Computed values

Calculations on the gas-phase dissociative ionization e⁻ + ZnMe(iPr) → Zn(iPr) + CH3⁺ + 2 e⁻ with ωB97M-V//ωB97X-D3(BJ) (remark: not checked against measurements) yield a thermochemical threshold energy at 0 K of 12.77 eV.

With PBE0-D3(BJ)//ωB97X-D3(BJ), we obtain for the gas-phase dissociative electron attachment e⁻ + MoCp(NH2)2 → Mo(NH2)2⁻ + Cp (remark: not checked against measurements; a ground state's spin is unsure) a thermochemical threshold energy at 0 K of 3.04 eV.